First-principles data

formula; space group; theory; result
TlTm3V4O16; P-4m2; r²SCAN; ΔEf -2.93 eV atom⁻¹
cubic PaCu3Te4; P-43m, No. 215; r2SCAN+rVV10; "density 6.88 g cm⁻³; formation energy ΔEcp relative to the most competing phases 218 meV/atom; cohesive energy per atom 3.91 eV atom⁻¹"